DFT results

DFT-HSE06 gives Sr2Sn (space group #62) a HSE06 Young's modulus of 40 GPa, a modulus of elasticity in shear of 15.8 GPa, a bulk modulus calculated with the HSE06 hybrid functional of 26 GPa and a Poisson's ratio ν (polycrystalline) of 0.248. r2SCAN+rVV10 gives RbAlBr6 (space group P1) a modulus of elasticity in shear of 4 GPa and a Young's modulus of 11 GPa. r2SCAN+rVV10 predicts that wurtzite ZnTe (space group P63mc) has a modulus of elasticity in shear of 25 GPa and a Young's modulus of 64 GPa. Experiment gives ZnTe (F-43m) a shear modulus of 23.5 GPa and a Young's modulus of 60 GPa (polycrystal, 298 K). PBEsol+DMFT at 600 K with a fixed double counting, paramagnetic gives CoGe2 (space group I4/mcm) a paramagnetic DMFT band gap of 0.0 eV, an effective mass enhancement from dynamical mean-field theory of 1.27, a linear specific-heat coefficient γ (DMFT, per f.u.) of 4.1 mJ/(mol K²), a highest DMFT-calculated instantaneous local moment along the quantization axis of 1.38 Bohr magnetons and a max. long-lived local moment m_z (DMFT, PM phase) of 0.12 Bohr magnetons. Experimentally, CoGe2 (phase not stated) has a band gap of 0 eV (metallic, no gap). diffusion Monte Carlo on cohesion (with LDA's fixed nodes) gives Ba6ZrS8 (space group #225) an atomisation energy per atom calculated with diffusion QMC of 4.94 eV atom⁻¹. the relaxation of a second structure type (LDA) predicts that chalcopyrite MgSiP2 (type: NaFeO2) has a volume change on transformation to the α-NaFeO2-type structure of -20.8 % and a DFT band gap change on transformation to the α-NaFeO2-type structure of -1.12 eV. DFT-PBEsol predicts that Ti6InBi (space group #200) has a crystallographic density D_x of 7.17 g/cm^3 and an electronic DOS g(E_F) of 1.72 per eV per atom. a learned potential, Reuss's bound at 300 K, on a structure that the potential relaxed and DFT didn't gives Ti3Sn (space group Pm-3m) a K_R (300 K, MLIP) of 112.2 GPa. DFT-HSE06 gives Cu2WO5 (space group #12) a cell volume per atom of 14 Å³ per atom. DFT-r2SCAN gives Sr3Sn2O7 (space group #63) a crystallographic density D_x of 5.97 g/cm^3, an energy relative to the most stable decomposition products of 1 meV atom⁻¹ and an energy of cohesion of 5.22 eV atom⁻¹. DFT-HSE06 predicts that Mg2ZnS3 (space group Cmc21) has a calculated minimum direct band gap of 4.25 eV. DFT-PBEsol gives perovskite CaMoO3 a bulk modulus K of 188 GPa. DFT-r2SCAN gives TiRh2Cu (space group #123) a crystallographic density D_x of 9.80 g/cm^3, an energy relative to the most stable decomposition products of 10 meV atom⁻¹, an energy of cohesion of 5.44 eV atom⁻¹ and an electronic DOS g(E_F) of 0.96 per eV per atom. DFT-r2SCAN gives Zr4MoC5 (space group R-3m) a bulk modulus K of 252 GPa. DFT-r2SCAN gives Zr3ZnO (space group Cmcm) a formation energy from the elements of -1.3 eV atom⁻¹. r2SCAN+rVV10 predicts that Na2Sn2S5 (space group #15) has a formation energy from the elements of -0.8 eV atom⁻¹. r2SCAN+rVV10 gives CuP4Se4I (space group #64) a bulk modulus K of 15 GPa. DFT-r2SCAN predicts that the (11-26) Ir2Si3 surface (space group #167) has a work function φ of 4.8 eV. DFT-r2SCAN gives the (010) W2CoB2 surface (space group #71) (ISPIN = 1) a surface energy σ of 3.5 J/m2. DFT-r2SCAN gives Cu4S3Br (space group #31) a magnetic moment per atom of 0.0 Bohr magnetons per atom. DFT-r2SCAN predicts that gamma-Ni has a bulk modulus K of 220 GPa. As measured, Ni (Fm-3m) has a bulk modulus of 177.3 GPa (293 K, unmagnetised, soft). DFT-r2SCAN gives YTaC2 (space group #166) a bulk modulus K of 221 GPa. DFT-r2SCAN predicts that BaBe2N2 (space group #140) has a bulk modulus K of 105 GPa. DFT-HSE06 predicts that In2Cr3O8 (space group C2/m) (remark: the magnetic order is undecided) has a magnetic moment per atom of 0.0 Bohr magnetons per atom.